Relaxed structures from a DFT study of an ordered monolayer of the sulfonic acid C4H10O3S (R-SO3H → RSO3* + ½ H2, R = butyl) on bare Au(111)

They can include metastable forms, forms that only their symmetry keeps from distorting, and reference structures, such as a clean host or a free molecule. Many lattices were held, and may come from another functional. Learned potentials proposed many of the starting structures, and made any amorphous part.

A slab (12 Au, 4 C, 9 H, 3 O and 1 S atoms), relaxed in rev-vdW-DF2 with the first 6 atoms held:
29
Lattice="0 5.0219 0 -4.3491 -2.5109 0 0 0 36" pbc="T T F"
Au -1.45 -0.837 1
Au -2.899 1.674 1
Au 0 1.674 1
Au -2.899 -1.674 3.367
Au -1.45 0.837 3.367
Au 0 3.348 3.367
Au -1.446 2.506 5.749
Au -4.346 -2.509 5.76
Au -2.9 0 5.758
Au -4.329 -0.852 8.139
Au -1.444 -0.825 8.091
Au -2.91 1.657 8.113
O -1.482 3.969 10.391
O -2.704 1.813 10.457
O -0.231 1.838 10.572
S -1.488 2.559 10.86
C -1.618 2.707 12.64
H -0.459 4.517 12.685
H -2.616 3.149 12.795
H -1.621 1.675 13.03
H -3.887 0.557 13.098
C -0.514 3.566 13.245
C -0.769 3.83 14.732
H -1.762 -0.716 14.849
H -4 -1.836 14.873
H -3.053 1.741 15.297
H -0.828 2.869 15.276
C -4.051 2.203 15.373
H -4.259 2.381 16.44

A slab (12 Au, 4 C, 9 H, 3 O and 1 S atoms), relaxed in rev-vdW-DF2 with the first 6 atoms held:
29
Lattice="0 5.0219 0 -4.3491 -2.5109 0 0 0 36" pbc="T T F"
Au -1.45 -0.837 1
Au -2.899 1.674 1
Au 0 1.674 1
Au -2.899 -1.674 3.367
Au -1.45 0.837 3.367
Au 0 3.348 3.367
Au -2.892 -0.002 5.758
Au -4.346 2.507 5.758
Au -1.454 2.507 5.755
Au -4.346 -0.872 8.087
Au -1.466 -0.837 8.118
Au -2.88 1.673 8.143
O -0.037 1.86 10.371
O -1.261 4.015 10.464
O -3.138 1.478 10.602
S -0.048 3.263 10.866
H -3.389 -1.252 12.626
C -0.201 3.068 12.639
H -1.203 2.626 12.765
H -2.482 0.175 13.137
H -0.205 4.087 13.06
C -3.46 -0.33 13.231
C -3.756 -0.671 14.695
H -0.402 1.361 14.759
H -2.632 2.484 14.75
H -3.829 0.259 15.289
C -2.708 3.429 15.315
H -1.711 3.897 15.31
H -2.956 3.176 16.358

A slab (12 Au, 4 C, 9 H, 3 O and 1 S atoms), relaxed in rev-vdW-DF2 with the first 6 atoms held:
29
Lattice="0 5.0219 0 -4.3491 -2.5109 0 0 0 36" pbc="T T F"
Au -1.45 -0.837 1
Au -2.899 1.674 1
Au 0 1.674 1
Au -2.899 -1.674 3.367
Au -1.45 0.837 3.367
Au 0 3.348 3.367
Au -1.446 2.507 5.748
Au -2.898 -0.005 5.761
Au 0 0.005 5.763
Au -1.467 -0.844 8.092
Au -0.003 1.643 8.12
Au -2.908 1.657 8.15
O -1.323 4.046 10.326
O -0.042 1.915 10.39
O -2.435 1.944 11.006
S -1.181 2.696 10.956
H -4.1 1.274 12.375
C -0.626 3.152 12.598
H -4.002 -1.249 12.993
H -1.437 3.783 12.996
H -2.046 0.759 13.354
C -0.287 1.993 13.529
C -1.502 1.3 14.146
H -4.015 -0.102 14.344
H -2.201 2.068 14.53
H -0.36 4.64 14.949
C -1.108 0.356 15.283
H -1.975 -0.2 15.677
H -0.661 0.916 16.122

A slab (28 Au, 8 C, 18 H, 6 O and 2 S atoms), relaxed in rev-vdW-DF2 with the first 14 atoms held:
62
Lattice="-2.8994 10.0437 0 -4.3491 -2.5109 0 0 0 36" pbc="T T F"
Au -4.349 -0.837 1
Au -1.45 -0.837 1
Au -2.899 1.674 1
Au -4.349 4.185 1
Au -1.45 4.185 1
Au -5.799 6.696 1
Au -2.899 6.696 1
Au -2.899 -1.674 3.367
Au -4.349 0.837 3.367
Au -1.45 0.837 3.367
Au -5.799 3.348 3.367
Au -2.899 3.348 3.367
Au -4.349 5.859 3.367
Au -2.899 8.37 3.367
Au -4.352 7.565 5.732
Au -4.333 -2.479 5.771
Au -2.915 0.036 5.765
Au -4.352 2.541 5.772
Au -1.452 2.52 5.761
Au -2.914 5.043 5.755
Au -5.801 5.057 5.752
Au -1.433 -0.8 8.143
Au -2.92 1.652 8.129
Au -1.48 4.247 8.064
Au -4.37 4.256 8.135
Au -2.919 6.781 8.116
Au -4.329 -0.836 8.187
Au -5.811 6.773 8.177
O -1.569 4.011 10.276
O -2.769 1.843 10.436
O -4.906 4.27 10.367
O -4.735 6.742 10.389
O -4.661 -0.606 10.659
S -1.582 2.636 10.863
H -2.893 8.283 11.041
S -4.916 5.503 11.22
C -6.566 5.601 11.896
O -3.975 5.422 12.33
H -2.439 7.107 12.292
H -4.972 2.234 12.504
H -6.401 7.664 12.536
C -1.827 2.965 12.597
H -2.814 3.454 12.617
H -1.543 -0.387 12.724
C -6.689 6.685 12.961
H -1.885 1.983 13.089
H -4.132 0.839 13.213
C -5.101 1.369 13.178
C -3.767 9.275 13.514
H -5.985 6.461 13.782
H -4.126 8.259 13.757
H -4.4 3.734 14.508
H -2.15 4.848 14.505
H -0.486 1.1 14.587
C -5.506 1.858 14.574
C -0.938 0.109 14.765
H -1.976 0.262 15.103
C -4.499 2.848 15.156
H -3.5 2.391 15.254
H -1.273 3.505 15.254
H -3.281 9.69 15.597
H -4.806 3.191 16.156

A slab (28 Au, 8 C, 18 H, 6 O and 2 S atoms), relaxed in rev-vdW-DF2 with the first 14 atoms held:
62
Lattice="-2.8994 10.0437 0 -4.3491 -2.5109 0 0 0 36" pbc="T T F"
Au -4.349 -0.837 1
Au -1.45 -0.837 1
Au -2.899 1.674 1
Au -4.349 4.185 1
Au -1.45 4.185 1
Au -5.799 6.696 1
Au -2.899 6.696 1
Au -2.899 -1.674 3.367
Au -4.349 0.837 3.367
Au -1.45 0.837 3.367
Au -5.799 3.348 3.367
Au -2.899 3.348 3.367
Au -4.349 5.859 3.367
Au -2.899 8.37 3.367
Au -4.35 -2.49 5.74
Au -2.899 0.051 5.745
Au -5.806 5.056 5.749
Au -4.357 2.535 5.796
Au -1.457 2.548 5.756
Au -2.897 5.046 5.781
Au -4.359 7.552 5.754
Au -4.33 -0.803 8.129
Au -4.38 4.253 8.085
Au -2.977 6.799 8.09
Au -1.462 -0.759 8.166
Au -2.889 1.682 8.159
Au -1.453 4.198 8.153
Au -5.852 6.819 8.193
O -4.621 4.332 10.296
O -2.758 6.784 10.319
O -2.657 1.812 10.43
O -1.488 4.013 10.407
H -4.081 -0.497 10.859
S -5.871 4.895 10.892
O -5.917 6.366 10.856
S -1.91 2.837 11.234
C -4.745 -0.502 11.745
H -0.678 0.965 11.957
H -5.724 3.185 12.414
O -2.622 3.244 12.433
H -2.099 -0.533 12.479
C -5.832 4.271 12.566
H -3.881 1.23 12.704
H -3.629 6.932 12.737
C -4.091 0.175 12.94
H -4.898 4.655 13.007
C -2.794 -0.531 13.34
C -2.739 7.118 13.364
H -3.001 -1.596 13.555
H -2.748 8.19 13.625
H -4.795 0.167 13.789
H -2.783 5.189 14.323
H -2.023 1.221 14.377
C -2.147 0.141 14.552
C -2.811 6.251 14.627
H -1.157 -0.284 14.781
H -4.977 6.393 14.856
H -1.909 6.42 15.244
H -2.779 0.022 15.448
C -4.064 6.525 15.46
H -4.073 7.555 15.849
H -4.129 5.84 16.32

A slab (28 Au, 8 C, 18 H, 6 O and 2 S atoms), relaxed in rev-vdW-DF2 with the first 14 atoms held:
62
Lattice="-2.8994 10.0437 0 -4.3491 -2.5109 0 0 0 36" pbc="T T F"
Au -4.349 -0.837 1
Au -1.45 -0.837 1
Au -2.899 1.674 1
Au -4.349 4.185 1
Au -1.45 4.185 1
Au -5.799 6.696 1
Au -2.899 6.696 1
Au -2.899 -1.674 3.367
Au -4.349 0.837 3.367
Au -1.45 0.837 3.367
Au -5.799 3.348 3.367
Au -2.899 3.348 3.367
Au -4.349 5.859 3.367
Au -2.899 8.37 3.367
Au -4.349 2.573 5.741
Au -1.453 2.557 5.741
Au -4.35 -2.466 5.769
Au -2.897 0.053 5.752
Au -5.812 5.067 5.77
Au -2.924 5.087 5.755
Au -4.357 7.583 5.78
Au -4.383 -0.716 8.081
Au -2.91 1.816 8.112
Au -1.459 4.314 8.11
Au -5.814 6.82 8.134
Au -1.45 -0.738 8.168
Au -4.337 4.278 8.154
Au -2.924 6.782 8.161
O -4.252 -0.599 10.344
O -3.094 1.595 10.433
O -5.809 6.542 10.437
O -4.549 4.405 10.581
O -2.668 6.89 10.553
O -1.828 -0.498 10.82
S -3.119 0.185 10.919
S -5.793 5.135 10.916
H -1.352 2.889 12.12
H -4.967 1.975 12.269
C -3.61 0.338 12.639
C -4.999 0.972 12.731
C -5.809 5.282 12.701
H -3.61 7.931 12.849
H -2.794 9.487 12.79
H -4.895 5.848 12.944
H -3.589 -0.688 13.043
H -2.827 0.936 13.134
H -5.698 4.254 13.082
C -2.722 8.472 13.221
H -3.271 3.443 13.623
H -2.673 5.1 13.754
C -1.166 3.576 14.168
C -2.603 4.098 14.208
H -1.122 2.578 14.644
H -4.856 1.719 14.77
C -2.727 8.527 14.751
H -1.131 0.219 14.949
H -4.887 8.707 14.992
H -6.166 6.537 15.104
H -2.991 4.161 15.237
H -2.664 7.499 15.155
C -3.966 9.223 15.31
H -3.956 9.249 16.41

A slab (16 Au, 4 C, 9 H, 3 O and 1 S atoms), relaxed in rev-vdW-DF2 with the first 8 atoms held:
33
Lattice="-2.8994 5.0219 0 -4.3491 -2.5109 0 0 0 36" pbc="T T F"
Au -4.349 -0.837 1
Au -1.45 -0.837 1
Au -5.799 1.674 1
Au -2.899 1.674 1
Au -2.899 -1.674 3.367
Au -4.349 0.837 3.367
Au -1.45 0.837 3.367
Au -2.899 3.348 3.367
Au -5.806 0.014 5.732
Au -2.887 0.015 5.737
Au -4.372 2.521 5.781
Au -2.9 5.018 5.755
Au -4.334 -0.792 8.088
Au -1.452 -0.775 8.128
Au -2.883 1.706 8.121
Au -5.757 1.715 8.153
O -6.25 0.958 10.3
O -1.302 -0.601 10.369
H -3.626 -1.33 10.991
S -2.994 4.024 11.184
C -3.8 -1.989 11.86
H -5.714 2.77 12.278
O -3.336 3.108 12.252
H -1.368 1.354 12.448
H -4.007 0.66 12.493
C -4.722 -1.342 12.887
C -4.111 -0.017 13.359
H -3.085 -0.202 13.727
H -0.508 0.484 13.743
H -5.972 0.832 14.115
C -4.937 0.662 14.451
H -4.497 1.635 14.724
H -4.979 0.041 15.361

A slab (16 Au, 4 C, 9 H, 3 O and 1 S atoms), relaxed in rev-vdW-DF2 with the first 8 atoms held:
33
Lattice="5.7987 0 0 2.8994 5.0219 0 0 0 36" pbc="T T F"
Au 2.899 1.674 1
Au 5.799 1.674 1
Au 4.349 4.185 1
Au 7.248 4.185 1
Au 1.45 0.837 3.367
Au 4.349 0.837 3.367
Au 2.899 3.348 3.367
Au 5.799 3.348 3.367
Au 1.465 2.489 5.731
Au 2.904 5.016 5.726
Au 5.802 5.009 5.733
Au 4.349 2.511 5.76
Au 5.815 1.646 8.118
Au 2.908 1.651 8.122
Au 4.373 4.141 8.125
Au 7.267 4.151 8.094
O 4.077 4.646 10.325
O 3.006 1.325 10.363
S 2.054 0.499 11.188
H 6.593 3.852 11.332
O 1.267 1.299 12.103
C 6.003 4.39 12.095
H 4.566 0.879 12.612
H 5.317 3.665 12.564
H 2.733 3.703 12.973
C 3.995 0.077 13.112
C 7.875 4.115 13.76
H 3.362 0.549 13.884
H 7.319 3.252 14.168
H 0.57 0.611 14.463
C 2.911 4.77 14.859
H 3.638 4.06 15.285
H 5.17 0.104 15.683

A slab (16 Au, 4 C, 9 H, 3 O and 1 S atoms), relaxed in rev-vdW-DF2 with the first 8 atoms held:
33
Lattice="5.7987 0 0 2.8994 5.0219 0 0 0 36" pbc="T T F"
Au 2.899 1.674 1
Au 5.799 1.674 1
Au 4.349 4.185 1
Au 7.248 4.185 1
Au 1.45 0.837 3.367
Au 4.349 0.837 3.367
Au 2.899 3.348 3.367
Au 5.799 3.348 3.367
Au 0.004 0 5.724
Au 2.895 0.004 5.728
Au 1.449 2.504 5.729
Au 4.348 2.509 5.754
Au 2.906 1.679 8.123
Au 5.788 1.675 8.1
Au 4.351 4.171 8.1
Au 7.247 4.183 8.076
O 5.957 1.472 10.461
O 4.398 4.408 10.461
O 2.631 1.586 10.569
S 1.415 0.806 10.89
C 1.318 0.744 12.677
H 3.057 3.949 12.746
H 4.989 0.415 12.765
H 2.273 0.298 13.002
H 1.284 1.797 12.998
C 3.009 4.971 13.164
C 2.96 4.921 14.694
H 7.582 3.093 14.874
H 6.61 4.583 14.873
H 5.834 0.929 15.095
H 3.892 4.464 15.076
C 7.557 4.138 15.222
H 7.534 4.124 16.322
